First-principles data

With r²SCAN+rVV10, we obtain for a neutral Te-site vacancy in a sheet of Se2Te (36-atom cell, Se-rich) (remark: doubtful: it includes the strain energy of another functional's geometry) a formation energy of 3.2 eV.
With PET-OMAD-S (machine-learned potential), we obtain for a neutral Ag-site vacancy (site 1 of 2) in AgS2 (P2/c) (24-atom cell, Ag-rich) a formation energy of 1.2 eV.
With r2SCAN, we obtain for a neutral Pd-site vacancy in MnPd3 (P6_3/mmc) (24-atom cell, Mn-rich) a formation energy of 0.9 eV.
With PBEsol, we obtain for a neutral Li-site vacancy in LiMnNaS2 (P1) (30-atom cell, from the pure elements) (remark: doubtful: it relaxed to a cell whose proportions differ from the given one's by over 8%) a formation energy of 2.7 eV.
Calculations on a neutral As-on-Al antisite in Al2AsBi (I-42d) (32-atom cell, from the pure elements) with r2SCAN yield a formation energy of 1.8 eV.
Calculations on a neutral native Ag interstitial in AgAu8In2 (Immm) (33-atom cell, from the pure elements) with PBEsol yield a formation energy of 0.1 eV.
With LDA, we obtain for a neutral Al vacancy (site 6 of 7) in GaAl7P4As4 (P1) (32-atom cell, from the pure elements) (remark: doubtful: it includes the strain energy of another functional's geometry) a formation energy of 4.5 eV.
With r2SCAN, we obtain for a neutral S vacancy (next to 2 Cd and 4 Pb) in Pb6CdSnS8 (P2/m) (32-atom cell, from the pure elements) a formation energy of 2.6 eV.
With HSE06, we obtain for neutral H in an interstitial position in CsF6NaPb (P312) (27-atom cell, from the pure elements) a formation energy of -0.2 eV.
Calculations on a neutral N vacancy (next to 2 Ta) in LaTa2N4 (Cmcm) (42-atom cell, from the pure elements) with HSE06 (remark: doubtful: it includes the strain energy of another functional's geometry) yield a formation energy of 3.0 eV.
Calculations on neutral vanadium on the Ta site in AlTaV (Imma) (36-atom cell, from the pure elements) with r²SCAN+SOC (remark: doubtful: it includes the strain energy of another functional's geometry) yield a formation energy of 0.8 eV.
Calculations on a neutral In-on-Ti antisite in Ti6PtIn (Pm-3) (32-atom cell, from the pure elements) with HSE06 (remark: doubtful: it includes the strain energy of another functional's geometry) yield a formation energy of 0.5 eV.